First-principles data

| Compound | Case | Method | Remark | Segregation energy from the film's middle (negative if favorable) [eV per Sn] |
|---|---|---|---|---|
| free-standing ZrO$_2$ slab (parent phase: monoclinic P21/c, orientation: (-111), cation layers: 6) | bare surfaces, 1 Sn at Zr sites per 44 Å² cell, dopants in the surface cation layer | one-shot HSE06 on r2SCAN+rVV10 orbitals and geometries | the same calculation in r2SCAN+rVV10 missed its lab check | -0.320 |